{"compound": "Tl2SiSe3", "space_group": "P-1, no. 2", "method": "r²SCAN+rVV10", "energy of formation [eV per atom]": -0.55}
{"compound": "Ag2MnGeTe4", "space_group": "I-42m, no. 121", "method": "r2SCAN", "calculated least direct gap [eV]": 0.29}
{"compound": "ZnBeO2", "space_group": "I-42d", "method": "HSE06", "calculated least direct gap [eV]": 4.61, "density [g/cm³]": 4.91, "energy above competing phases [meV/atom]": 55}
{"compound": "CaPb31Se32", "space_group": "Pm-3m, no. 221", "method": "r²SCAN+rVV10", "density [g/cm³]": 8.08, "energy above competing phases [meV/atom]": 2, "cohesive energy [eV/atom]": 3.61}
{"compound": "Na6ZnZr3Si2O8(PO4)4", "space_group": "P1", "method": "G0W0 with the Bethe-Salpeter equation (from r²SCAN)", "calculated optical gap by G0W0 and the Bethe-Salpeter equation [eV]": 6.13, "energy of the lowest direct exciton by G0W0 and the Bethe-Salpeter equation [eV]": 6.16, "calculated binding energy of the exciton that the optical gap counts [eV]": 1.53}
{"compound": "Ti3Si", "space_group": "P63/mmc, no. 194", "system": "dilute In impurity", "method": "r2SCAN", "heat of solution of In [eV]": -0.70, "heat of solution of In at saturation [eV]": 0.08, "change of volume by one atom of In [Å³]": 9.9}
{"compound": "Sc6Sb5Te", "space_group": "C2/m, no. 12", "system": "H_i center", "method": "r²SCAN+rVV10", "binding energy of one added H atom [eV]": -0.86, "volume that one added H atom takes up [Å³]": 4.6, "change of the cell's net moment with one H atom added [μB]": 0.00}
{"compound": "Y2Ge", "space_group": "P-62m, no. 189", "system": "NM calculation", "method": "r2SCAN", "volume [Å³ per atom]": 25.8}
{"compound": "CuHg2InSe4", "space_group": "I-42m, no. 121", "method": "r2SCAN", "volume [Å³ per atom]": 27.0}
{"compound": "Na2RuONBr5", "space_group": "Pnma", "method": "r²SCAN+rVV10", "net moment [μB per atom]": 0.00}
{"compound": "TaMoTe4", "space_group": "Pmn21, no. 31", "method": "r²SCAN, with faces that a learned potential relaxed and DFT didn't", "formation energy of a 5 nm particle, from slabs that a learned potential relaxed and DFT didn't [eV per atom]": -0.235}
{"compound": "Zr5Al3C", "space_group": "P63/mcm, no. 193", "system": "O_i center", "method": "r2SCAN", "binding energy of one added O atom [eV]": 4.17, "volume that one added O atom takes up [Å³]": 2.5, "change of the cell's net moment with one O atom added [μB]": 0.00}